First-principles data

SrMgO2 [P63/mmc] / HSE06 / calculated energy band gap 4.8 eV
ScTaO4 [I-4m2] / HSE06 / calculated energy band gap 4.3 eV
Ti2CSb2 [P-3m1] / r2SCAN / calculated energy band gap 0.0 eV
Cu5GaSi2Se8 [P1] / r²SCANh / calculated energy band gap 0.8 eV
Li2PbTeO6 [Pnn2] / HSE06 / calculated energy band gap 3.1 eV
G-phase Sc6Ni16Ge7 / r2SCAN / calculated energy band gap 0.0 eV
pyrochlore In2Si2O7 / HSE06 / calculated energy band gap 3.7 eV
Sn3Sb2SeI4 [R3m] / HSE06 / calculated energy band gap 0.7 eV